Simulation summary

Crystal & Space group & Case & Method & Result \\
\hline
PbSiCSn & #8 & - & GGA-PBE & density of states N(E) averaged over approximately E$_F$ ± 0.4 eV 0.333 states/eV per atom \\
HfTi3Si8 & C222 & +2% biaxial strain in the (001) plane, other dimensions held & GGA-PBEsol & density of states N(E) averaged over approximately E$_F$ ± 0.4 eV 0.361 states/eV per atom; avg. in-plane stress (+ = tension) 7.237 GPa \\
ordered W$_{0.75}$Mo$_{0.25}$Si$_2$ & #12 & (010)-plane biaxial strain: +3% & LDA & density of states N(E) averaged over approximately E$_F$ ± 0.4 eV 0.168 states/eV per atom \\
Nb$_3$MoSi$_8$ & #10 & - & LAK & density of states N(E) averaged over approximately E$_F$ ± 0.4 eV 0.262 states/eV per atom \\
Fe3Co3Pd2Ni4 & Cm & +3.6% uniaxial strain along [100] & GGA-PBEsol & density of states N(E) averaged over approximately E$_F$ ± 0.4 eV 1.141 states/eV per atom; electron spin polarization in an energy window around E$_F$ -59.72 %; largest single-site spin moment (m$_{max}$) 2.610 Bohr magnetons; energy relative to the unstrained structure 9.709 meV per atom; uniaxial normal stress (compression negative) 7.585 GPa \\
SrMg$_4$Ti & #187 & - & r²SCAN & density of states N(E) averaged over approximately E$_F$ ± 0.4 eV 0.722 states/eV per atom; electron spin polarization in an energy window around E$_F$ -8.97 %; largest single-site spin moment (m$_{max}$) 1.165 Bohr magnetons \\
δ-MoN & P63mc & +0.75% uniaxial strain along [0001] & GGA-PBE & density of states N(E) averaged over approximately E$_F$ ± 0.4 eV 0.418 states/eV per atom; uniaxial normal stress (compression negative) 4.428 GPa \\
SnSi7C4Ge4 & P3m1 & - & GGA-PBE & density of states N(E) averaged over approximately E$_F$ ± 0.4 eV 0.139 states/eV per atom \\